First-principles data

formula  space group  case  functional  remark  surface energy [J/m2]
Sc2BiSbO8  Cmmm  (010) surface, 6.9 Å film  HSE06  -  0.55
(110) orthorhombic palladium monogermanide surface  -  thickness t = 7.6 Å  SOGGA  doubtful: it includes the strain energy of another functional's geometry  1.48
(100) barium zincate surface  Pnma  thickness t = 14.9 Å  PBEsol  -  0.99
(110) chalcopyrite silver indium selenide surface  -  thickness t = 6.4 Å  PET-OMat-S+D3(BJ) (machine-learned potential)  -  0.46
(100) Ge2 Ir1 Ti2 surface  P4/mnc  thickness t = 12.8 Å  r2SCAN+SOC  doubtful: it includes the strain energy of another functional's geometry  1.55
ZrTiC2  R-3m  (11-20) surface, 4.8 Å film  LDA  doubtful: it includes the strain energy of another functional's geometry  3.85
L12 Pt3In  Pm-3m  (111) surface, 11.5 Å film  PBEsol  -  1.55
TaW5  C2/m  (100) surface, 9.5 Å film  HSE06  doubtful: it includes the strain energy of another functional's geometry  4.53
(110) Cs1 In1 P2 Zn1 surface  C2/m  thickness t = 11.9 Å  MS-PBEl  doubtful: it includes the strain energy of another functional's geometry  0.41
(10-10) Ga1 Mg1 Sc1 surface  P63/mmc  thickness t = 8.2 Å  optB88-vdW  doubtful: it includes the strain energy of another functional's geometry  1.58
Sc4AgCu2Ga  R-3m  (10-10) surface, 5.4 Å film  PET-MAD-S 1.6 (machine-learned potential)  -  1.49
(10-10) Mn1 Sn2 Y6 surface  P-62m  thickness t = 14.0 Å  r2SCAN  -  1.09
Sr5SnSe6  C2/m  (010) surface, 19.6 Å film  TM  doubtful: it includes the strain energy of another functional's geometry  0.80
(10-10) Ag3 Au2 Y3 surface  P-62m  thickness t = 6.4 Å  PBEsol  -  1.44
(100) Al2 Cu4 Zr3 surface  C2/m  thickness t = 8.7 Å  MACE-MPA-0 (machine-learned potential)  -  1.61
(010) Ag2 Ba1 S4 V1 surface  I222  thickness t = 10.5 Å  HSE06  doubtful: it includes the strain energy of another functional's geometry  0.17
(110) Cr1 Mo4 W4 surface  Fmmm  thickness t = 8.0 Å  r2SCAN  -  3.55
rutile GeO2  P42/mnm  (100) surface, 4.4 Å film  r2SCAN  -  1.18
(100) La1 Ni1 Rh1 Si2 surface  P4/nmm  thickness t = 6.1 Å  HSE06  doubtful: it includes the strain energy of another functional's geometry  1.74
Pb3Sn2STe4  R3m  (11-20) surface, 4.4 Å film  r2SCAN  -  0.18
(111) B1 Co6 Ta2 surface  Fm-3m  thickness t = 12.7 Å  PBEsol  -  2.91
Au3CuIn2Sn6  P-3m1  (10-10) surface, 11.4 Å film  HISS  doubtful: it includes the strain energy of another functional's geometry  0.56
(11-20) Mg1 Pb3 S4 surface  R-3m  thickness t = 8.1 Å  r2SCAN  -  0.28
MgZrPdCu  F-43m  (110) surface, 6.8 Å film  HSE06  doubtful: it includes the strain energy of another functional's geometry  1.41
(100) Ag2 Cu1 Se4 Sn1 surface  I-42m  thickness t = 5.7 Å  PBEsol  -  0.56
(100) Ba1 Ir2 Sn2 surface  P4/nmm  thickness t = 9.1 Å  rev-vdW-DF2  doubtful: it includes the strain energy of another functional's geometry  1.00
SrRh2O6  P-31m  (11-20) surface, 7.8 Å film  MACE-MPA-0 (machine-learned potential)  -  0.71
(010) Au1 In1 Sr1 surface  Pnma  thickness t = 4.7 Å  PBEsol  -  0.77
(100) Au1 Sc1 Y2 surface  Imm2  thickness t = 7.1 Å  PET-OMAD-S (machine-learned potential)  -  1.16
Y5S6  C2/m  (010) surface, 11.5 Å film  HSE06  doubtful: it includes the strain energy of another functional's geometry  1.46
(110) Rh1 Ti2 surface  I4/mmm  thickness t = 10.7 Å  r2SCAN+D3(BJ)-ATM  -  2.54
FeCo3Ge  Cmcm  (110) surface, 7.6 Å film  LDA  doubtful: it includes the strain energy of another functional's geometry  2.71